{"compound": "trigonal YScGaN3", "space_group": "P3m1, #156", "method": "DFT (LDA)", "remark": "doubtful: it includes the strain energy of another functional's geometry", "formation energy [eV per atom]": -1.72}